| compound | case | theory | remark | result |
|---|---|---|---|---|
| RuO<sub>2</sub>(a) → RuO(a) + O(a) on the Ru(0001) surface with a preadsorbed carbon density of 3.9 atoms/nm² | surface cell area 1.02 nm² | harmonic transition-state theory on RPBE//rev-vdW-DF2 | the layer rearranges into a higher form than its reference, and a lower one may exist; the search may have missed a lower arrangement of the layer | log10 of the reverse reaction rate per site in s⁻¹ at unit coverages and 300 °C 9.0 |
| Br atom transfer from adsorbed Al(CH<sub>3</sub>)<sub>2</sub>Br to the Al-terminated Al<sub>3</sub>Ti(110) surface, leaving Al(CH<sub>3</sub>)<sub>2</sub>* | - | harmonic transition-state theory on RPBE//rev-vdW-DF2 | only an estimate, as no saddle converged | log10 of the reverse reaction rate per site in s⁻¹ at unit coverages and 300 °C 11.3; reactive sticking coefficient at 300 °C (log10) -2.3 |
| reaction HF* → F* + H* on Si-terminated tetragonal MoSi2(112) precovered with 14.5 F per nm² | surface cell area 1.24 nm² | harmonic transition-state theory on RPBE//rev-vdW-DF2 | the surface itself rearranges; the layer has a lower arrangement that the search missed; the layer rearranges into a higher form than its reference, and a lower one may exist; may include a further rebuilding of the surface | log10 of the reverse reaction rate per site in s⁻¹ at unit coverages and 300 °C -2.6 |
| bond scission of adsorbed CHOH that gives CH* and OH* on the Si-terminated (10-12) surface of NbSi<sub>2</sub> | - | harmonic transition-state theory on optB88-vdW//rev-vdW-DF2 | the same calculation in rev-vdW-DF2 missed its lab check on barriers | log10 of the reverse reaction rate per site in s⁻¹ at unit coverages and 300 °C -8.6 |
| splitting of adsorbed H<sub>2</sub> into 2 adsorbed hydrogen atoms on the molybdenum (110) surface carrying 1.8 CH<sub>2</sub>CHCH<sub>2</sub> species per square nanometer | surface cell area 1.12 nm² | harmonic transition-state theory on r2SCAN+rVV10//rev-vdW-DF2 | the same calculation in rev-vdW-DF2 missed its lab check on clean surfaces' barriers | log10 of the reverse reaction rate per site in s⁻¹ at unit coverages and 300 °C 2.8; base-10 logarithm of the reaction probability per incident gas molecule at 300 °C, if not blocked by the layer 0.0 |
| CCN* dissociation into CN* and C* on the Si-terminated CoSi<sub>2</sub>(111) surface | - | harmonic transition-state theory on optB88-vdW//rev-vdW-DF2 | the same calculation in rev-vdW-DF2 missed its lab check on barriers; the surface itself rearranges | log10 of the reverse reaction rate per site in s⁻¹ at unit coverages and 300 °C 8.4 |
| cleavage of hydrogen from surface-bound WO(OH), with WO<sub>2</sub> and H both staying adsorbed, on tetragonal WSi<sub>2</sub>(112) terminated by silicon | - | harmonic transition-state theory on optB88-vdW//rev-vdW-DF2 | the same calculation in rev-vdW-DF2 missed its lab check on barriers; the surface itself rearranges | log10 of the reverse reaction rate per site in s⁻¹ at unit coverages and 300 °C 0.4 |
| the reaction I2* → 2 I* on N-terminated ε-TaN(10-11) | - | harmonic transition-state theory on optB88-vdW//rev-vdW-DF2 | the same calculation in rev-vdW-DF2 missed its lab check on barriers; no saddle, as the path falls straight to the products; a reactant or product has no intact minimum | log10 of the reverse reaction rate per site in s⁻¹ at unit coverages and 300 °C -12.3 |
| surface reaction Al(N(CH<sub>3</sub>)<sub>2</sub>)2(ads) + TaCl<sub>5</sub>(ads) → Al(N(CH<sub>3</sub>)<sub>2</sub>)2Cl(ads) + TaCl<sub>4</sub>(ads) on Al-terminated Al<sub>3</sub>Ta(110) | - | harmonic transition-state theory on r2SCAN+rVV10//rev-vdW-DF2 | the same calculation in rev-vdW-DF2 missed its lab check on barriers; the program warned about an electronic state | log10 of the reverse reaction rate per site in s⁻¹ at unit coverages and 300 °C -2.0 |
| reaction H2* + Cl* → HCl* + H* on Al-terminated θ-CuAl2(001) precovered with 9.6 Cl per nm² | surface cell area 1.46 nm² | harmonic transition-state theory on optB88-vdW//rev-vdW-DF2 | the same calculation in rev-vdW-DF2 missed its lab check on clean surfaces' barriers; the surface itself rearranges; the layer has a lower arrangement that the search missed; the barrier may be too high, as the path starts above the reactants' lowest state; may include a further rebuilding of the surface | log10 of the reverse reaction rate per site in s⁻¹ at unit coverages and 300 °C 3.6 |
| dissociation of adsorbed CH<sub>3</sub>OH into adsorbed CH<sub>2</sub>OH and H on Mo/N-terminated β-Mo<sub>2</sub>N(001) | - | harmonic transition-state theory on rev-vdW-DF2 | this method missed its lab check on barriers; the program warned about an electronic state | log10 of the reverse reaction rate per site in s⁻¹ at unit coverages and 300 °C 3.7 |
| *NH<sub>3</sub> + *F → *NH<sub>2</sub> + *HF on Rh(111) | - | harmonic transition-state theory on r2SCAN+rVV10//rev-vdW-DF2 | the same calculation in rev-vdW-DF2 missed its lab check on barriers; the slab's lower magnetic state isn't used | log10 of the reverse reaction rate per site in s⁻¹ at unit coverages and 300 °C 9.3 |